Q: What does GGA-PBE give for TiSiO4 (space group P2) (under biaxial strain of +3.6% in the (001) plane, other dimensions fixed) (remark: doubtful)?
A: The hole conductivity effective mass (directional harmonic mean) is 2.529 m₀.

Task: estimate the GGA-PBE result for Pb2TiHfO6 (space group Pmm2) (under biaxial strain of -3% in the (001) plane, other dimensions fixed) (remark: doubtful).
Answer: hole conductivity effective mass (directional harmonic mean) 0.426 m₀

Task: estimate the GGA-PBEsol result for Zr4GeO10 (space group R-3m).
Answer: hole conductivity effective mass (directional harmonic mean) 1.273 m₀

Task: estimate the GGA-PBE result for Sc2InN3 (space group Immm) (-1% uniaxial strain parallel to [010]) (remark: doubtful).
Answer: hole conductivity effective mass (directional harmonic mean) 0.487 m₀